Computed values

r2SCAN gives orthorhombic ZrFeCo (Imma) a mass per unit volume of 7.89 g/cm^3, an energy relative to competing phases of 47 meV per atom, an energy of cohesion of 5.24 eV per atom and an electronic DOS g(EF) of 0.73 per eV per atom. r2SCAN gives cubic Co3Al3Si4 (Im-3m) a mass per unit volume of 4.73 g/cm^3, an energy relative to competing phases of 41 meV per atom, an energy of cohesion of 4.71 eV per atom and an electronic DOS g(EF) of 0.27 per eV per atom. r2SCAN gives orthorhombic CdZn2O3 (Cmc21) a mass per unit volume of 6.15 g/cm^3, an energy relative to competing phases of 25 meV per atom and an energy of cohesion of 3.57 eV per atom. r2SCAN predicts that tetragonal Pd5SbSe (P4/mmm) has a mass per unit volume of 10.31 g/cm^3, an energy relative to competing phases of 79 meV per atom, an energy of cohesion of 3.94 eV per atom and an electronic DOS g(EF) of 0.66 per eV per atom. r2SCAN gives triclinic Ca4AlZr4Ge7O28 (P1) a mass per unit volume of 4.22 g/cm^3, an energy relative to competing phases of 54 meV per atom and an energy of cohesion of 5.91 eV per atom. r2SCAN gives hexagonal Y3AlN2 (P63/mmc) a mass per unit volume of 4.84 g/cm^3, an energy relative to competing phases of 122 meV per atom, an energy of cohesion of 5.62 eV per atom and an electronic DOS g(EF) of 0.34 per eV per atom. r2SCAN gives orthorhombic VNi5Pt6 (Cmmm) a mass per unit volume of 15.85 g/cm^3, an energy relative to competing phases of -10 meV per atom, an energy of cohesion of 5.43 eV per atom and an electronic DOS g(EF) of 0.84 per eV per atom. r2SCAN predicts that orthorhombic Co2Ge (Pnma) has a mass per unit volume of 9.30 g/cm^3, an energy relative to competing phases of 81 meV per atom, an energy of cohesion of 4.43 eV per atom and an electronic DOS g(EF) of 0.58 per eV per atom. As measured, Co2Ge (hexagonal, P63/mmc) has a density of 8.91 g/cm³. r2SCAN+rVV10 gives orthorhombic Li11Sr3 (Immm) a mass per unit volume of 1.38 g/cm^3, an energy relative to competing phases of 21 meV per atom, an energy of cohesion of 1.67 eV per atom and an electronic DOS g(EF) of 0.60 per eV per atom. r2SCAN+rVV10 predicts that cubic antiperovskite Na3OCl has a mass per unit volume of 2.28 g/cm^3, an energy relative to competing phases of 10 meV per atom and an energy of cohesion of 3.19 eV per atom. r2SCAN+rVV10 predicts that orthorhombic Zr3TlS (Cmcm) has a mass per unit volume of 8.05 g/cm^3, an energy relative to competing phases of 14 meV per atom, an energy of cohesion of 5.57 eV per atom and an electronic DOS g(EF) of 0.65 per eV per atom. r2SCAN gives orthorhombic Zr2PtSi2 (Immm) a mass per unit volume of 8.51 g/cm^3, an energy relative to competing phases of 34 meV per atom, an energy of cohesion of 6.38 eV per atom and an electronic DOS g(EF) of 0.48 per eV per atom. r2SCAN predicts that tetragonal Zr4Cu3As8 (P-4m2) has a mass per unit volume of 7.22 g/cm^3, an energy relative to competing phases of 32 meV per atom, an energy of cohesion of 4.56 eV per atom and an electronic DOS g(EF) of 0.32 per eV per atom. r2SCAN gives orthorhombic La2Pd3Ga2 (Cmcm) a mass per unit volume of 8.24 g/cm^3, an energy relative to competing phases of 26 meV per atom, an energy of cohesion of 4.56 eV per atom and an electronic DOS g(EF) of 0.56 per eV per atom. r2SCAN+rVV10 gives orthorhombic ZnAlON (Pmc21) a mass per unit volume of 4.64 g/cm^3, an energy relative to competing phases of -3 meV per atom and an energy of cohesion of 5.00 eV per atom. r2SCAN predicts that hexagonal Mg (P-6m2) (spin-restricted) has a mass per unit volume of 1.75 g/cm^3, an energy of cohesion of 1.69 eV per atom and an electronic DOS g(EF) of 0.339 per eV per atom. As measured, Mg (HCP, P63/mmc) has a density of 1.74 g/cm³ (298 K). As measured, Mg (P63/mmc) has a cohesive energy of 1.52 eV per atom (sublimation energy). r2SCAN gives orthorhombic Nb5GaC2 (Immm) a mass per unit volume of 7.99 g/cm^3, an energy relative to competing phases of 203 meV per atom, an energy of cohesion of 6.66 eV per atom and an electronic DOS g(EF) of 0.34 per eV per atom. r2SCAN predicts that La2Ag2Zn15 (R-3m) has a mass per unit volume of 7.74 g/cm^3, an energy relative to competing phases of -3 meV per atom, an energy of cohesion of 2.16 eV per atom and an electronic DOS g(EF) of 0.37 per eV per atom. r2SCAN predicts that orthorhombic Sc2W3O12 has a mass per unit volume of 4.43 g/cm^3, an energy relative to competing phases of -8 meV per atom and an energy of cohesion of 6.68 eV per atom. When it is measured, the density is 4440 kg/m³, or 4.44 g/cm³. r2SCAN predicts that triclinic AgPb16Zr12Ti3O48 (P1) has a mass per unit volume of 7.97 g/cm^3, an energy relative to competing phases of 64 meV per atom and an energy of cohesion of 5.85 eV per atom. r2SCAN predicts that orthorhombic SrMg4Pd (Pmma) has a mass per unit volume of 3.23 g/cm^3, an energy relative to competing phases of 3 meV per atom, an energy of cohesion of 2.44 eV per atom and an electronic DOS g(EF) of 0.52 per eV per atom. r2SCAN gives orthorhombic Ta2Ni3Rh3 (Pmmm) a mass per unit volume of 13.24 g/cm^3, an energy relative to competing phases of 5 meV per atom, an energy of cohesion of 6.24 eV per atom and an electronic DOS g(EF) of 0.51 per eV per atom. HSE06 gives triclinic Cu8Ti15SnO40 (P1) a mass per unit volume of 4.84 g/cm^3 and an energy relative to competing phases of 62 meV per atom. r2SCAN+U predicts that tetragonal Li2WF6 (P42/mnm) has a mass per unit volume of 5.17 g/cm^3 and an energy relative to competing phases of 8 meV per atom. r2SCAN gives triclinic Cu7InP16 (P1) a mass per unit volume of 4.20 g/cm^3, an energy relative to competing phases of 92 meV per atom, an energy of cohesion of 3.59 eV per atom and an electronic DOS g(EF) of 0.09 per eV per atom. r2SCAN predicts that orthorhombic HfTa3Si2 (Fmm2) has a mass per unit volume of 13.01 g/cm^3, an energy relative to competing phases of 34 meV per atom and an electronic DOS g(EF) of 0.54 per eV per atom. r2SCAN+rVV10 gives Sr4CoO6 (R-3c) a mass per unit volume of 5.47 g/cm^3 and an energy of cohesion of 5.28 eV per atom. r2SCAN+U gives cubic Rb2KFeF6 a mass per unit volume of 3.61 g/cm^3 and an energy relative to competing phases of -16 meV per atom. r2SCAN+rVV10 gives rhombohedral Sc5SbTe4 (R-3m) a mass per unit volume of 5.60 g/cm^3, an energy relative to competing phases of -1 meV per atom, an energy of cohesion of 4.70 eV per atom and an electronic DOS g(EF) of 0.60 per eV per atom. r2SCAN gives hexagonal CeNiZn4 (P-6m2) a mass per unit volume of 7.75 g/cm^3, an energy relative to competing phases of 7 meV per atom, an energy of cohesion of 2.75 eV per atom and an electronic DOS g(EF) of 0.70 per eV per atom. r2SCAN gives orthorhombic K2TiO3 (Cmcm) a mass per unit volume of 3.04 g/cm^3, an energy relative to competing phases of -49 meV per atom and an energy of cohesion of 5.14 eV per atom. As measured, it has a density of 3.1 g/cm³. r2SCAN predicts that hexagonal LaMg2 (P63/mmc) has a mass per unit volume of 3.67 g/cm^3, an energy relative to competing phases of 13 meV per atom, an energy of cohesion of 2.59 eV per atom and an electronic DOS g(EF) of 0.96 per eV per atom. In the lab, LaMg2 (Fd-3m) shows a density of 3.677 g/cm³.